First-principles data

DFT (r2SCAN) predicts that the Ag_Pt defect (site 2 of 3) in monoclinic BaPt2P3 (space group #14) (1 in 8) has a theoretical energy gap between occupied and unoccupied states of 0.000 eV.